crystal  system  theory  remark  BE(Ge 3d5/2) relative to E_vac of the surface prior to adsorption (single-line experimental calibration) [eV]  XPS chemical shift of Ge 3d5/2 from the substrate component [eV]
Ge(100)(2×1) with 0.5 ML OH and 0.5 ML H paired on each dimer, with OH confined to one side of the row  surface Ge atom (bonded to 3 Ge, and to C of the adsorbate; 1.6 Å below the adsorbate-free surface's top heavy atom) beside reacted InMe3 (split into C2H6In (on O) and CH3 (on Ge)), adsorbed at a surface density of 0.78 × 10¹⁴ per cm²  PBEsol ΔSCF on r2SCAN+rVV10 geometries  its lab check passed, but had no case like this; a 3p hole stands in for the 3d one; other products may be lower  34.01  0.14